crystal  symmetry  case  theory  remark  result
Ta2MnFe (110)  Fm-3m  4.3 Å thick layer  LDA (VWN)  -  density of states within about 0.2 eV of the Fermi level 1.342 states/eV per atom; spin polarisation near the Fermi level -32.71 %; largest spin moment on one atom 0.941 μB
CdHg3SeTe3  Amm2  Bi-on-Hg substitution (next to 1 Se and 3 Te), substitution level 1/12  DFT-HSE06  doubtful: it includes the strain energy of another functional's geometry  substitution energy 1.4 eV
Sc2In2Al2GaN7  Cm  -  PET-MAD-S 1.6+D3(BJ) (machine-learned potential)  doubtful: the cell and its end members may not have kept one structure  energy of mixing from Sc2In2Ga3N7 and Sc2In2Al3N7 in the Cm structure 2.012 meV/atom
Ta2Nb4CN5  Pmm2  Sb substituting for Ta (next to 6 N), 1 in 8  DFT-PBEsol  -  substitution energy 5.6 eV